Computed values

Task: estimate the hybrid DFT (HSE06) result for oxygen vacancy near the a-ZrO2/a-Al2O3 interface (2.0 Å into the amorphous ZrO2 from interface 1, at a site bonded to 3 Zr, Fermi level at the VBM of amorphous ZrO2, against O2 molecules) (remark: one site in one model; not converged with the cell's size; not checked against measurements).
Answer: formation energy (charge -1) 10.87 eV

Task: estimate the optB88-vdW//rev-vdW-DF2 result for Rh adatom bearing a cyclic CH2CHCHCHCHCH ligand on Rh(100) (remark: the same calculation in rev-vdW-DF2 missed its lab check; a bond is so stretched that an adsorbate may be little more than its pieces).
Answer: formation energy (against Rh(s), CH4(g) and H2(g)) 4.78 eV